r2SCAN meta-GGA run on SrPdAs in P63/mmc finished: mass per unit volume = 6.28 g/cc, energy above the convex hull of competing phases = -48 meV/atom, cohesive energy per atom = 4.00 eV/atom, density of states at the Fermi level = 0.62 per eV per atom
r²SCAN+rVV10 run on YPdTe in F-43m finished: mass per unit volume = 7.45 g/cc, energy above the convex hull of competing phases = 313 meV/atom, cohesive energy per atom = 4.78 eV/atom, density of states at the Fermi level = 0.64 per eV per atom
r²SCAN+rVV10 run on NaBaRhSi in P4/nmm finished: mass per unit volume = 4.01 g/cc, energy above the convex hull of competing phases = -47 meV/atom, cohesive energy per atom = 4.15 eV/atom, density of states at the Fermi level = 0.20 per eV per atom
r2SCAN meta-GGA run on ZnInGaO4 in R3m finished: mass per unit volume = 6.39 g/cc, energy above the convex hull of competing phases = 22 meV/atom, cohesive energy per atom = 4.46 eV/atom; vs observed: ZnInGaO4 (amorphous): density = 5.9 g/cm³ (film, X-ray reflectivity)
r2SCAN meta-GGA run on Rb2ScInO4 in P2/m finished: mass per unit volume = 5.42 g/cc, energy above the convex hull of competing phases = 23 meV/atom, cohesive energy per atom = 4.72 eV/atom
r2SCAN meta-GGA run on CuZnS2 in R3m finished: mass per unit volume = 4.37 g/cc, energy above the convex hull of competing phases = 35 meV/atom, cohesive energy per atom = 3.42 eV/atom, density of states at the Fermi level = 0.46 per eV per atom
r2SCAN meta-GGA run on Eu2Pd4As3 in I-4m2 finished: mass per unit volume = 8.70 g/cc, energy above the convex hull of competing phases = 0 meV/atom, cohesive energy per atom = 4.20 eV/atom, density of states at the Fermi level = 0.66 per eV per atom
r²SCAN+rVV10 run on AgBiI4 in P2/m finished: mass per unit volume = 6.04 g/cc, energy above the convex hull of competing phases = 17 meV/atom, cohesive energy per atom = 2.34 eV/atom
r²SCAN+rVV10 run on ZrPdGe in Pnma finished: mass per unit volume = 8.82 g/cc, energy above the convex hull of competing phases = -153 meV/atom, cohesive energy per atom = 5.80 eV/atom, density of states at the Fermi level = 0.06 per eV per atom
r²SCAN+rVV10 run on Cs2Ag3TeBr3 in P21 finished: mass per unit volume = 5.59 g/cc, energy above the convex hull of competing phases = 26 meV/atom, cohesive energy per atom = 3.02 eV/atom
r2SCAN meta-GGA run on TmPtSn in P-62m finished: mass per unit volume = 12.72 g/cc, energy above the convex hull of competing phases = -122 meV/atom, density of states at the Fermi level = 0.29 per eV per atom
r2SCAN meta-GGA run on Na2BaZnV2O8 in P-3m1 finished: mass per unit volume = 4.19 g/cc, energy above the convex hull of competing phases = 0 meV/atom, cohesive energy per atom = 5.25 eV/atom
r²SCAN+rVV10 run on Rb2GeSe3 in C2/m finished: mass per unit volume = 3.96 g/cc, energy above the convex hull of competing phases = -24 meV/atom, cohesive energy per atom = 3.33 eV/atom
r2SCAN meta-GGA run on CaTbAl4 in F-43m finished: mass per unit volume = 4.14 g/cc, energy above the convex hull of competing phases = 14 meV/atom, density of states at the Fermi level = 0.52 per eV per atom
DFT (PBE) run on LaY in P63/mmc finished: mass per unit volume = 5.49 g/cc, energy above the convex hull of competing phases = -4 meV/atom, cohesive energy per atom = 4.22 eV/atom, density of states at the Fermi level = 1.47 per eV per atom
r²SCAN+rVV10 run on ordered CuBr0.75Cl0.25 in P-43m finished: mass per unit volume = 5.16 g/cc, energy above the convex hull of competing phases = 55 meV/atom, cohesive energy per atom = 3.15 eV/atom